DFT results

r2SCAN gives ZrWN2 (space group P-6m2) a mean density of states in a window of roughly ±0.4 eV centred on E_F of 0.362 states/eV per atom.

MS0 gives Cu2SiS3 (space group Imm2) (remark: doubtful) a reciprocal of the direction-averaged inverse hole effective mass of 1.296 m₀.